{"compound": "single Zn adatom on α-quartz SiO2(0001) with 9.7 geminal silanols per nm²", "method": "r2SCAN+rVV10", "remark": "this method missed its lab check on metal adatoms", "adsorption energy from the free atom, in one structure with a surface group's bond to H opened [eV]": -1.012}